lanthanum bismuth oxide (La₃BiO) (space group R-3m, #166), substitutional carbon impurity at the oxygen site (C_{O}), 1 in 7 by HSE06 (remark: doubtful: it includes the strain energy of another functional's geometry) -> substitution energy E_sub 4.55 eV